Simulation summary

Calculations on SiH₄ on p(2×1)-O/W(110), 0.5 ML O in threefold hollows (intact molecule, surface coverage 0.88 nm^-2) with r2SCAN+rVV10 (remark: at best metastable, as a reacted form is lower in r2SCAN+rVV10) yield a shortest adsorbate–surface H–W distance of 1.99 Å and a largest change in Si-H bond length on adsorption of 0.058 Å.